{"compound": "amorphous InGaZnO4 generated with a cooling rate of 3 K/ps", "system": "Ga atom (bonded to 4 O; 3.61 Å from the defect) at an O vacancy holding one H (charge +1; as H on metal; the missing O was bonded to 2 In, 1 Ga and 1 Zn; nearest metals In at 2.1 Å, Zn at 2.2 Å, Ga at 2.2 Å, In at 2.8 Å and Ga at 3.3 Å)", "method": "HSE06 on r²SCAN geometries", "remark": "such values missed their lab check; a learned potential made the glass; includes a lasting rearrangement of the glass", "⁷¹Ga quadrupolar coupling constant C_Q [MHz]": 22.2}